Within PBE+D3(BJ), In₂SbBr (P6̄m2) (at 2 GPa) is found to have a calculated band gap of 0.0 eV. Within rigid-ion Morse (force field), 2H-ScCuO2 (P63/mmc) (-0.8% biaxial strain in the (0001) plane) is found to have an energy relative to the unstrained cell of 1.396 meV/atom and a mean in-plane stress, positive in tension of -2.231 GPa. ordered Cd₀.₅Hg₀.₅Te (P3m1) (-1% uniaxial deformation along [112̄0]) was studied in PBEsol+D3, where its volume equals 33 Å³/atom. BaSc2Si2O8 (P-3c1) was studied in DFT (PBE), where its volume equals 17 Å³/atom. Within DFT (r2SCAN), gamma-MoC (P-6m2) is found to have a lowest optical phonon at the zone centre (negative if imaginary) of 509.3 cm⁻¹. Within PET-OMat-S (machine-learned potential), Zr2GeSiS2 (P-4m2) (+1.6% biaxial strain in the (001) plane) is found to have a lowest optical phonon at the zone centre (negative if imaginary) of 122.7 cm⁻¹. Within PBE+U, Cr5Ag7O12 (C2) is found to have a largest spin moment on one atom of 3.060 μB. Within AM05, Mg₅ZnO₆ (magnesium zinc oxide) (C2/m) (under biaxial strain of -1% in the (001) plane) is found to have a calculated band gap of 3.5 eV.